First-principles data

At the r2SCAN level, monoclinic FrCr5Se8 (No. 12) shows an effective density of valence states at 300 K of 9.1e+19 per cm³, a distance to the next valence band of its spin of 0.01 eV and a distance to the valence top of the other spin of 0.25 eV. At the r2SCAN level, monoclinic CsAuTl (No. 14) shows a plasma frequency of 2.00 eV, a rms Fermi velocity of 3.42 ×10⁵ m/s, a resistivity times mean free path of 45.0 ×10⁻¹⁶ Ω m², a lowest plasma frequency of 1.62 eV, a highest plasma frequency of 2.31 eV and a resistivity times mean free path along best axis of 35.2 ×10⁻¹⁶ Ω m². At the r2SCAN+rVV10 level, tetragonal Cs2SrI2Cl2 (No. 139) shows a volume of 43.1 Å³ per atom. According to r2SCAN, orthorhombic SrBe2Si2O7 (No. 31) has a distance to the next valence band of 0.00 eV.